* trigonal Zr$_{2}$HfS$_{4}$Se$_{2}$ (P$\bar{3}$m1, No. 164): LDA (remark: doubtful: the gap is so narrow that the bands may be inverted) conduction-band effective mass 0.43 m_e
* 1T-titanium disulphide, uniaxially strained by -1% along [11$\bar{2}$0]: rVV10 (remark: without LO-TO splitting) highest optical phonon frequency at Γ 352 cm-1
* Y2Zn4AlGa3 (C222): MACE-MPA-0 (machine-learned potential) transverse acoustic velocity v$_{T}$ in polycrystalline form 2.749 km s⁻¹, Θ$_{D}$ (elastic) 344.5 K
* trigonal VMgCaI$_{6}$ (P312, No. 149), (0001) biaxial strain, ε = +1%: TM largest atomic spin magnetic moment 2.594 Bohr magnetons
* monoclinic Ti$_{2}$HfBa$_{3}$P$_{6}$ (C2/m, No. 12): GGA-PBEsol bulk modulus B 76 GPa
* trigonal AlGa$_{2}$BSb$_{4}$ (P3m1, No. 156): OFR2 E$_{f}$ 0.06 eV atom⁻¹
* cubic ZnBe$_{5}$ (F$\bar{4}$3m, No. 216): HSE06 (remark: without LO-TO splitting) highest optical phonon frequency at Γ 869 cm-1
* orthorhombic SnGaYAl (Pmmm, No. 47): r²SCAN calculated E$_{g}$ 0.00 eV
* tetragonal GaNi$_{6}$Hf (P4/mmm, No. 123): r2SCAN+SOC N(E) within ~0.2 eV of E$_{F}$ 0.741 states/eV per atom
* cubic perovskite calcium metastannate: r²SCAN (remark: without LO-TO splitting) highest optical phonon frequency at Γ 757 cm-1
* tetragonal AgAuMg$_{6}$ (I4/mmm, No. 139): HSE06 E$_{f}$ -0.21 eV atom⁻¹
* tetragonal Zn$_{3}$CoTe$_{4}$ (P$\bar{4}$2m, No. 111): PBEsol+DMFT calculated E$_{g}$ 1.75 eV
* tetragonal TlMgRbF$_{4}$ (I4mm, No. 107), (001) biaxial strain, ε = -1.2%: HSE06+BSE lowest direct exciton binding energy 0.939 eV, energy of the lowest optically active exciton 4.319 eV, n at 589 nm including e–h interaction 1.819
* CuAu-ordered copper aluminium disulphide, at p = 6 GPa: r²SCAN volumetric change -5.646 %
* trigonal AlGa$_{2}$P$_{3}$ (P3m1, No. 156): r²SCAN calculated direct band gap 1.922 eV
* wurtzite mercury(II) sulfide: SCAN+rVV10 E$_{f}$ -0.19 eV atom⁻¹; vs expt.: HgS (P3121): formation enthalpy = -58.2 kJ/mol (298 K, red form)
* BaSr5Ni2O8 (C2): r2SCAN+rVV10 net spin moment 0.25 μB/atom
* orthorhombic MgPd$_{2}$Ca$_{2}$ (Immm, No. 71): HSE06 calculated E$_{g}$ 0.00 eV
* Ti2ZrNi4Sb4 (I-42m): r²SCAN (remark: without LO-TO splitting) highest optical phonon frequency at Γ 272 cm-1
* GaAl4N5 (I4/m), at 16 GPa: GGA-PBEsol calculated direct band gap 4.209 eV
* rhombohedral AlSc$_{2}$YN$_{4}$ (R$\bar{3}$m, No. 166), (10$\bar{1}$0) biaxial strain, ε = +0.8%: HSE06 lowest zone-center optical phonon frequency (negative if imaginary) 130.6 cm-1
* tetragonal SnCuLiMgS$_{4}$ (I$\bar{4}$, No. 82), (001) biaxial strain, ε = +1%: GGA-PBEsol (remark: without LO-TO splitting) highest optical phonon frequency at Γ 385 cm-1
* Al6PAs5 (P-4m2), at 4 GPa: TM volume per atom 21.2 Å3/atom
* monoclinic Sr$_{3}$Ba$_{3}$As$_{2}$PBr$_{3}$ (Cm, No. 8): HSE06 calculated E$_{g}$ 2.04 eV
* Ba3SiSeS3O (R3m): LDA (remark: doubtful) m$_{h}$* (harmonic average over directions) 0.814 m_e
* monoclinic Al$_{2}$Co$_{2}$Si (C2/m, No. 12): r²SCAN N(E) within ~0.4 eV of E$_{F}$ 0.561 states/eV per atom
* orthorhombic germanous oxide (GeO) (Imm2, No. 44), at p = 2 GPa: r2SCAN+rVV10 lowest zone-center optical phonon frequency (negative if imaginary) 132.8 cm-1
* orthorhombic Ir$_{2}$CoScB$_{2}$ (Cccm, No. 66): r²SCAN mass density 11.75 g/cm3, mean NN distance 2.272 Å, unit cell dimension a 5.183 Å, b 9.248 Å, lattice constant c 6.016 Å, mean nearest-neighbour (NN) distance of iridium for a coordination number of 4 2.151 Å
* Sn2CN4 (Aea2): BLYP volume per atom 20.0 Å3/atom
* orthorhombic Mo$_{4}$W$_{3}$Ta (Pmm2, No. 25): vdW-DF2 N(E) within ~0.2 eV of E$_{F}$ 0.540 states/eV per atom
* monoclinic GeSiCSn (Cc, No. 9), at p = 10 GPa: HSE06 volume per atom 16.4 Å3/atom
* HgMnSe2 (R3m): GGA-PBEsol (remark: not the ground state; without LO-TO splitting) highest optical phonon frequency at Γ 221 cm-1